DFT results

W5Si3 (I4/mcm), W5Si3-type structure, in shear on (110) along [001], other stresses relaxed | DFT-r2SCAN | d(W–Si) of the most stretched bond at shear strain γ = 28% 3.590 Å